First-principles data

| Compound | Space group | Theory | Calculated smallest direct gap [eV] |
|---|---|---|---|
| ordered Sc0.5Al0.5N | #12 | PBE | 2.529 |